According to r2SCAN meta-GGA, CuPbF4 (C2/m, #12) has a lattice constant a of 6.019 angstrom, a unit-cell edge length b of 5.751 angstrom, a cell parameter along the c axis of 5.413 angstrom, a ρ of 6.315 g/cm3, an average nearest-neighbor distance of 1.997 angstrom and a β (conventional cell) of 103.3 °.